Calculated properties

Within LDA, HfO2 with the monoclinic P21/c structure, Dy acceptors on 6.25% of the cation sublattice, O-site vacancies (1.56%) providing charge compensation (stress-free, one quasi-random Hf30Dy2O63 cell) (remark: not checked against measurements) is found to have a total energy relative to the ferroelectric orthorhombic phase (Pca21) of -37.5 meV per formula unit.
Within r2SCAN-D4//ωB97X-D3(BJ), the product complex of the gas-phase reaction RuCp2 + Si(OH)(NH2)3 → Ru(OSi(NH2)3)Cp + CpH (singlet; second reactant: a molecular model of a silanol on nitride; surface modeled: silicon nitride) (remark: not checked against measurements) is found to have a relative enthalpy at 298 K (vs. separated reactants) of 103.3 kJ mol⁻¹.
A defect pair of substitutional Zn on the Ga site and interstitial H in GaN (charge 0, C3v symmetry, local vibrational mode: the 3rd highest of 3, mostly of atoms other than the defect's H, in a phonon gap) was studied in RPBE at r2SCAN's lattice (remark: its lab check passed, but had no case like this), where its harmonic frequency equals 500 cm^-1.
The reaction Si-H + HF → Si-F + H2 of one molecule with one Si-H bond in amorphous SiC:H with a hydrogen content of 42 at.% (simulation cell Si40C44H60) (at one 1.49 Å bond picked for a low transition state, with the attacked Si bonded to H at 1.49, C at 1.85, C at 1.93 and C at 1.97 Å, and the leaving H to 1 Si) was studied in rev-vdW-DF2 on r2SCAN+rVV10 geometries (remark: not checked against measurements; the glass is a bond-switching model), where its initial-state energy (molecule next to the bond) referenced to the free gas and the bare glass equals -0.27 eV.
Within r²SCAN, a defect pair of a missing O atom and a missing Ti atom in anatase TiO2 [I41/amd] (charge -2, atom: O with 2 Ti at 1.79 to 1.80 Å, 2.4 Å from the defect) (remark: HSE06 may give another structure) is found to have a ground-state Bader charge of O of -1.05 e and a change in O Bader charge relative to the perfect crystal of 0.11 e.
Within r2SCAN-D4//PBE0-D3(BJ), the gas-phase reaction As(NEt2)3 → AsH(NEt2)2 + EtN=CHMe (remark: not checked against measurements) is found to have an enthalpy of activation, ΔH‡, at T = 298 K for one step of 276.0 kJ mol⁻¹.
Within r2SCAN+rVV10, Mg-doped rocksalt Al0.67Sc0.33N with 12.5% cation substitution and charge-compensating vacancies on 4.17% of the nitrogen sites (stress-free, one quasi-random Al26Sc16Mg6N46 cell) is found to have an average Bader charge per Al atom of 2.51 e, an average Bader charge per Sc atom of 1.89 e, an average Bader charge per Mg atom of 1.70 e and an average Bader charge per N atom of -2.29 e.
Zn substituting for one Si atom at a depth of 2.3 Å in Mo/Si-terminated tetragonal MoSi2(110) was studied in r2SCAN+rVV10 on rescaled rev-vdW-DF2 geometries (remark: the same calculation in rev-vdW-DF2 missed its lab check on pure metals), where its Zn_Si defect formation energy with chemical potentials from solid Zn and solid Si equals 1.32 eV and its energy of segregation from the corresponding site 4.5 Å deep to this site (negative if favorable) equals 0.10 eV.